orthorhombic Bi$_2$Li$_8$Te (#71) / DFT-r2SCAN / shear modulus: 22 GPa / Young's modulus: 53 GPa
cubic B$_6$Co$_{21}$Ga$_2$ (#225) / DFT-r2SCAN / shear modulus: 88 GPa / Young's modulus: 236 GPa
double perovskite MnNiO$_6$Sc$_2$ / r2SCAN+U / shear modulus: 95 GPa / Young's modulus: 246 GPa
monoclinic Ba$_2$Ir$_3$O$_8$ (#12) / DFT-r2SCAN / shear modulus: 34 GPa / Young's modulus: 94 GPa
orthorhombic AlHf$_2$Si$_2$ (#71) / DFT-r2SCAN / shear modulus: 88 GPa / Young's modulus: 221 GPa
CuRuO4 (Pnc2) / DFT-r2SCAN / shear modulus: 83 GPa / Young's modulus: 217 GPa
ZrRhGa5 (P4/mmm) / DFT-r2SCAN / shear modulus: 53 GPa / Young's modulus: 138 GPa
monoclinic C$_2$HfNb$_2$ (#15) / DFT-r2SCAN / shear modulus: 115 GPa / Young's modulus: 292 GPa
orthorhombic CdO$_3$Zn$_2$ (#44) / r2SCAN+rVV10 / shear modulus: 29 GPa / Young's modulus: 80 GPa
orthorhombic SSc$_3$ (#63) / DFT-r2SCAN / shear modulus: 50 GPa / Young's modulus: 122 GPa
tetragonal Fe$_3$O$_{10}$Sr$_4$ (#139) / r2SCAN+U / shear modulus: 85 GPa / Young's modulus: 214 GPa
GeAs2-type P$_2$Si / r2SCAN+rVV10 / shear modulus: 19 GPa / Young's modulus: 45 GPa